DFT results

Task: estimate the r²SCAN+rVV10//rev-vdW-DF2 result for H(ads) on Rh(111) predosed with Cl to 7.0 atoms per nm² (slab cell with a surface area of 1.01 nm²) (remark: the same calculation in rev-vdW-DF2 missed its lab check on clean surfaces; the slab's lower magnetic state isn't used).
Answer: formation energy with H2(g) as the reference state -0.34 eV and change in adsorption energy relative to the clean surface (positive = weaker binding) 0.30 eV

Q: What does RPBE-D3//r²SCAN+rVV10 give for HCOOH/m-WO3(001) (clean surface) (intact molecule, surface coverage 0.92 nm^-2)?
A: The adsorption energy, defined as E(adsorbate/surface) − E(surface) − E(free adsorbate) is -0.69 eV.